Calculated properties

crystal  space group  system  theory  result
Au2 Ge1 Sn1 Te4  Fmm2  -  DFT (PBEsol)  density of states within about 0.2 eV of the Fermi level 0.226 states/eV per atom
intermetallic CaHfCu$_{2}$  P4/mmm  -  DFT-LDA  density of states within about 0.2 eV of the Fermi level 0.801 states/eV per atom; mean Fermi velocity 3.170 10⁵ m/s
NbAuAg  Cmme  -  rMS-RPBEl  density of states within about 0.2 eV of the Fermi level 0.384 states/eV per atom
intermetallic Nb$_{2}$Ru  P-3m1  at 4 GPa  DFT-LDA  density of states within about 0.2 eV of the Fermi level 0.492 states/eV per atom